DFT results

r²SCAN run on LaMnRuC2 in I-4m2 finished: shear modulus = 62.8 GPa, elastic modulus = 165 GPa, Poisson coefficient = 0.31, density = 7.59 g/cm³, modulus of hydrostatic compression = 146 GPa, elastic anisotropy index Aᵁ = 1.5
r²SCAN run on Nb6MoNi in I4/mmm finished: shear modulus = 59.3 GPa, elastic modulus = 161 GPa, Poisson coefficient = 0.36, density = 8.78 g/cm³, modulus of hydrostatic compression = 191 GPa, elastic anisotropy index Aᵁ = 0.06
r²SCAN run on magnesium dititanate in P21 finished: shear modulus = 78.6 GPa, elastic modulus = 205 GPa, Poisson coefficient = 0.30, density = 3.66 g/cm³, modulus of hydrostatic compression = 172 GPa, elastic anisotropy index Aᵁ = 0.30 [experiment: MgTi2O5 (Cmcm): Young's modulus 250 GPa (298 K), density 3.58 g/cm³; MgTi2O5 (karrooite, pseudobrookite type, Cmcm): bulk modulus 165 GPa (ordered cations, isothermal, K' fixed at 4, high-pressure X-ray diffraction)]
r²SCAN run on Ca3Ni4Si2 in C2/m finished: shear modulus = 34.9 GPa, elastic modulus = 91.2 GPa, Poisson coefficient = 0.31, density = 4.29 g/cm³, modulus of hydrostatic compression = 77.2 GPa, elastic anisotropy index Aᵁ = 1.6
r²SCAN run on Ti3Co2 in P4/mmm finished: shear modulus = 78.3 GPa, elastic modulus = 199 GPa, Poisson coefficient = 0.27, density = 6.17 g/cm³, modulus of hydrostatic compression = 145 GPa, elastic anisotropy index Aᵁ = 0.11
r²SCAN run on Pd3AuBi in P21/m finished: shear modulus = 27.3 GPa, elastic modulus = 76.9 GPa, Poisson coefficient = 0.41, density = 13.8 g/cm³, modulus of hydrostatic compression = 139 GPa, elastic anisotropy index Aᵁ = 0.46
r²SCAN run on Ta5Nb4Au in P4/mmm finished: shear modulus = 51.9 GPa, elastic modulus = 143 GPa, Poisson coefficient = 0.38, density = 13.6 g/cm³, modulus of hydrostatic compression = 193 GPa, elastic anisotropy index Aᵁ = 0.17
r2SCAN+rVV10 run on Cs2Pd3US6 in Fmmm finished: shear modulus = 15.2 GPa, elastic modulus = 39.5 GPa, Poisson coefficient = 0.30, density = 5.39 g/cm³, modulus of hydrostatic compression = 31.3 GPa, elastic anisotropy index Aᵁ = 0.62